DFT (r2SCAN) gives the (001) surface of BaSrAuO3 [C2/m] (ending in Ba over O) an outer atoms move out from slab middle (Ba) of -0.17 Å.
DFT (r2SCAN) predicts that a (10-11)-oriented C14 SmOs2 surface (a half layer of Os termination above SmOs) has an outer atoms move out from slab middle (Os) of -0.35 Å.
DFT (r2SCAN) predicts that a (001)-oriented Sr2Mg(BO3)2 surface [C2/m] (Sr termination above 2 O) has an outer atoms move out from slab middle (Sr) of -0.14 Å.
DFT (r2SCAN) gives the (101) surface of YbGa2Al2 [I4/mmm] (ending in half a plane of Yb over Al) an outer atoms move out from slab middle (Yb) of -0.38 Å.
r2SCAN+U gives a (100)-oriented NiTi2O5 surface [Cmcm] (NiTi2O5 termination above NiTi2O5) an outer atoms move out from slab middle (Ni) of -0.07 Å and an outer atoms move out from slab middle (Ti) of -0.11 Å.
r2SCAN+rVV10 gives a (001)-oriented K2SnSe3 surface [P-1] (Se termination above K) an outer atoms move out from slab middle (Se) of 0.02 Å.
DFT (r2SCAN) predicts that a (110)-oriented SrAu2O4 surface [I4_1/a] (a half layer of Au termination above O) has an outer atoms move out from slab middle (Au) of -0.59 Å.
DFT (r2SCAN) predicts that the (110) surface of Ti3Se4 [C2/m] (ending in Se over Ti and Se) has an outer atoms move out from slab middle (Se) of 0.10 Å.
DFT (r2SCAN) predicts that a (001)-oriented YAsS surface [Pnma] (YAsS termination above YAsS) has an outer atoms move out from slab middle (S) of 0.10 Å, an outer atoms move out from slab middle (Y) of -0.41 Å and an outer atoms move out from slab middle (As) of -0.06 Å.
r2SCAN+rVV10 predicts that the (10-2) surface of beta-V2O5 [P21/m] (ending in half a plane of O over O (out of VO), O, V, V (out of VO), half a plane of O and O) has an outer atoms move out from slab middle (O) of 0.08 Å.
r2SCAN+U gives a (10-2)-oriented Na4Fe2O5 surface [P2_1/c] (O termination above Na2FeO) an outer atoms move out from slab middle (O) of -0.29 Å.
r2SCAN+rVV10 predicts that the (11-20) surface of γ-In2Se3 [P61] (ending in Se over Se and In6Se6) has an outer atoms move out from slab middle (Se) of -0.03 Å.